When Siᵢ in 4H-carborundum (net spin moment: 1 μB for charge +1, 0 μB for charge 0) is calculated with DD-r2SCAN + one-dimensional multiphonon theory with HSE06 coupling (remark: a lower state was found; one charge is never the lowest (negative U); other routes probably dominate; such values missed their lab check badly, and real capture can be far faster), the electron capture cross section by direct multiphonon emission at 300 K for the defect in charge state +1 is 4.5e-19 cm².

When Mn_{Hf} in monoclinic hafnium(IV) oxide (net spin moment: 4 μB for charge -1, 5 μB for charge -2) is calculated with DD-r2SCAN + one-dimensional multiphonon theory with HSE06 coupling (remark: such values missed their lab check badly, and real capture can be far faster), the electron capture cross section by direct multiphonon emission at 300 K for the defect in charge state -1 is 5e-23 cm².

We ran r2SCAN + one-dimensional multiphonon theory with HSE06 coupling on Re_{Si} in beta-trisilicon tetranitride (net spin moment: 1 μB for charge +2, 2 μB for charge +1) (remark: other routes probably dominate; such values missed their lab check badly, and real capture can be far faster) and found that its direct non-radiative multiphonon capture cross-section for holes at 300 K, defect initially in charge state +1 is 1.1e-21 cm².

We ran HSE06 + one-dimensional multiphonon theory on Zn_{Ga} in wurtzite gallium mononitride (net spin moment: 1 μB for charge 0, 0 μB for charge -1) (remark: from an extrapolated curve; near or past the s-wave limit, so it only shows fast capture; such values missed their lab check badly, and real capture can be far faster) and found that its direct non-radiative multiphonon capture cross-section for holes at 300 K, defect initially in charge state -1 is 2.3e-12 cm², its direct non-radiative multiphonon capture cross-section for holes at 150 K, defect initially in charge state -1 is 4.8e-12 cm², its direct non-radiative multiphonon capture cross-section for holes at 450 K, defect initially in charge state -1 is 1.4e-12 cm², its direct multiphonon hole capture coefficient at 300 K for the defect in charge state -1 is 2.3e-05 cm³/s and its local Arrhenius activation energy of the cross-section for capturing a hole at charge -1, near 300 K is -0.03 eV.

When V_{Si}-As_{Si} in diamond cubic elemental silicon (Fd-3m) (net spin moment: 1 μB for charge 0, 0 μB for charge -1) is calculated with DD-r2SCAN + one-dimensional multiphonon theory with HSE06 coupling (remark: the spin is unsure; a lower electronic state was found; such values missed their lab check badly, and real capture can be far faster), the electron capture cross section by direct multiphonon emission at 300 K for the defect in charge state 0 is 1e-13 cm².

We ran HSE06 + one-dimensional multiphonon theory on B_{Si} in alpha-quartz silicon(IV) oxide (net magnetization 2 μB (q = +1), 1 μB (q = 0), metastable geometry for q = 0) (remark: the same atoms are lower as another defect; the carrier changes its orbital on the way; from an extrapolated curve; such values missed their lab check badly, and real capture can be far faster) and found that its direct non-radiative multiphonon capture cross-section for holes at 300 K, defect initially in charge state 0 is 1.3e-16 cm², its direct non-radiative multiphonon capture cross-section for holes at 150 K, defect initially in charge state 0 is 9.5e-17 cm², its direct non-radiative multiphonon capture cross-section for holes at 450 K, defect initially in charge state 0 is 1.7e-16 cm², its direct multiphonon hole capture coefficient at 300 K for the defect in charge state 0 is 7.6e-10 cm³/s and its local Arrhenius activation energy of the cross-section for capturing a hole at charge 0, near 300 K is 0.02 eV.

When W_{In} in indium gallium zinc oxide (InGaZnO₄) (P2/m) (ordered cation arrangement, at the In site with 6 O nearest neighbours, mean distance 2.19 Å, net magnetization 1 μB in charge state +2 and 2 μB in charge state +1) is calculated with HSE06 + one-dimensional multiphonon theory (remark: other routes probably dominate; such values missed their lab check badly, and real capture can be far faster), the electron capture cross section by direct multiphonon emission at 300 K for the defect in charge state +2 is 1.2e-15 cm², the electron capture cross section by direct multiphonon emission at 150 K for the defect in charge state +2 is 1.1e-15 cm², the electron capture cross section by direct multiphonon emission at 450 K for the defect in charge state +2 is 1.3e-15 cm², the C_n (300 K, direct multiphonon capture, defect charge q = +2 before capture) is 2.7e-08 cm³/s and the activation energy of the electron capture cross-section near 300 K, charge state +2 is 0.01 eV.

When Bᵢ in zinc blende Si₀.₅Ge₀.₅ (F-43m) (atomically ordered alloy, net magnetization 1 μB/cell (q = 0), 0 μB/cell (q = -1), metastable structure at q = 0) is calculated with r2SCAN + one-dimensional multiphonon theory with HSE06 coupling (remark: one charge is never the lowest (negative U); from an extrapolated curve; such values missed their lab check badly, and real capture can be far faster), the electron capture cross section by direct multiphonon emission at 300 K for the defect in charge state 0 is 8.5e-15 cm².

When Ta on Ge's site in diamond-cubic Ge (Fd-3m) (net spin 1 μB at charge 0 and 2 μB at charge -1) is calculated with DD-r2SCAN + one-dimensional multiphonon theory with HSE06 coupling (remark: from an extrapolated curve; other routes probably dominate; such values missed their lab check badly, and real capture can be far faster), the direct non-radiative multiphonon capture cross-section for holes at 300 K, defect initially in charge state -1 is 2.7e-23 cm².

When Au_{Ga} in zinc blende gallium monophosphide (net spin moment: 3 μB for charge +1, 2 μB for charge 0) is calculated with HISS + one-dimensional multiphonon theory with HSE06 coupling (remark: the spin is unsure; such values missed their lab check badly, and real capture can be far faster), the direct non-radiative multiphonon capture cross-section for holes at 300 K, defect initially in charge state 0 is 3e-14 cm².